First-principles data

low-cristobalite SiO$_2$(101) (single-silanol coverage: 4.9 nm⁻²), band of the Si-O stretch of O bonded to Hf and Si (mixed with the Hf-O stretch of O bonded to Hf and Si; one mode per cell) at the reacting site after the step O-HfCl3* + H2S → O-HfCl2(SH)* + HCl (earlier: HfCl4 binds at O-H and loses Cl as HCl), simulation cell of 1.6 nm²
functional: GGA-PBEsol
remark: such values missed their lab check in r2SCAN+rVV10; the product may have lower forms
harmonic wavenumber: 1008 cm-1